DFT results

crystal, space group, method, least direct HSE06 gap's slope with the logarithm of the volume [eV]
hexagonal strontium copper arsenide (SrCuAs), P63/mmc, HSE06 under pressure (with r2SCAN+U's cells and pressures), -4.43
tetragonal thallium orthosilicate, I41/a, HSE06 under pressure (with r2SCAN's cells and pressures), 6.55